| compound | system | method | remark | length of the Mo-O bond created by the reaction, measured in the product [Å] |
|---|---|---|---|---|
| non-crystalline HfO2 with 6.7 surface OH groups per square nanometer | reaction O-H* + MoCp2H2 → O-MoH(C5H5)2* + H2 (MoCp2H2 = bis(cyclopentadienyl)dihydridomolybdenum), 1.19 nm² of surface per supercell | r2SCAN+rVV10 | one patch of a glass that a learned potential made | 2.15 |